DFT results

Q: What does HSE06 hybrid DFT give for HgMgSe₂ (No. 122) (+2% uniaxial strain along [001])?
A: The calculated band gap Eg is 1.63 eV.

Task: estimate the HSE06 hybrid DFT result for GaLuNa₂S₄ (No. 82).
Answer: calculated band gap Eg 4.24 eV

Task: estimate the r2SCAN meta-GGA result for CdF₆MgRb₂ (No. 225).
Answer: calculated band gap Eg 6.04 eV

Q: What does PBEsol+DMFT give for Nb₃O₈W (No. 221) (+2.4% uniaxial strain along [111])?
A: The calculated band gap Eg is 0.00 eV.

Q: What does HSE06+D3 give for Hf₂S₃Se₃Zr (No. 156)?
A: The calculated band gap Eg is 0.95 eV.

Q: What does HSE06 hybrid DFT give for OTi (No. 189) (+1.5% biaxial strain in the (0001) plane)?
A: The calculated band gap Eg is 0.00 eV.

Q: What does r2SCAN+SOC give for Hf₄SSe (No. 38)?
A: The calculated band gap Eg is 0.00 eV.

Task: estimate the SCAN result for NbRh4Al5 (P4/mmm) (on the lattice of NbNi4Al5).
Answer: calculated band gap Eg 0.00 eV

Q: What does HSE06 hybrid DFT give for δ-Al₃Pd₂?
A: The calculated band gap Eg is 0.00 eV.

Q: What does GW (G₀W₀@r2SCAN) give for HfO₃Zn (No. 148)?
A: The calculated band gap Eg is 5.84 eV.

Q: What does DFT (PBEsol) give for Al4P3Sb (R3m) (+2.4% uniaxial strain along [0001])?
A: The calculated band gap Eg is 0.00 eV.

Task: estimate the DFT-LDA result for Ag₂BeGeTe₄ (No. 121) (on the lattice of BeAg2SnTe4).
Answer: calculated band gap Eg 0.00 eV

Q: What does HSE06 hybrid DFT give for Se₃Y₂ (No. 15)?
A: The calculated band gap Eg is 2.13 eV.

Task: estimate the HSE06 hybrid DFT result for Ag₃La₂Pt₄Zn (No. 21) (+1% biaxial strain in the (100) plane).
Answer: calculated band gap Eg 0.00 eV

Q: What does AM05 give for MnW₃ (No. 65)?
A: The calculated band gap Eg is 0.00 eV.

Q: What does HSE06 hybrid DFT give for Mg3Ni2Cu (Cmmm)?
A: The calculated band gap Eg is 0.00 eV.